Simulation summary

Crystal, Functional, Remark, Reaction threshold energy from thermochemistry at 0 K [eV]
"dissociative electron ionisation of an isolated GaHF2 molecule giving neutral GaHF, F⁺ and 2 outgoing electrons", PBE0-D3(BJ)//ωB97X-D3(BJ), not checked against measurements, 22.70